According to HSE06 with spin–orbit coupling, the In0.375Al0.4375Ga0.1875As/In0.625Al0.375P0.5Sb0.5 heterojunction, coherently strained to (110)-oriented InP has a conduction band step from the first layer to the second layer of 0.369 eV, a valence band step from the second layer to the first layer of -0.442 eV, a theoretical band gap E_g of the first layer of 1.24 eV and a theoretical band gap E_g of the second layer of 1.17 eV. At the HSE06 with spin–orbit coupling level, InP/In0.875Ga0.125As on InP(001) shows a conduction band step from the first layer to the second layer of -0.461 eV, a valence band step from the second layer to the first layer of -0.553 eV, a theoretical band gap E_g of the first layer of 1.38 eV and a theoretical band gap E_g of the second layer of 0.369 eV. According to HSE06 with spin–orbit coupling, the InxGa1−xSb (x = 0.0625)/AlAs1−xSbx (x = 0.75) heterojunction, coherently strained to (001)-oriented AlAs0.25Sb0.75 has a conduction band step from the first layer to the second layer of 0.266 eV, a valence band step from the second layer to the first layer of 0.660 eV, a theoretical band gap E_g of the first layer of 0.547 eV and a theoretical band gap E_g of the second layer of 1.47 eV. At the a dielectric-dependent hybrid with spin–orbit coupling level, PbHf0.25Sn0.75O3/BaSn0.5Ge0.5O3 on PbHf0.25Sn0.75O3(001) (remark: this method failed a lab check: barrier for electrons) shows a conduction band step from the first layer to the second layer of -2.70 eV.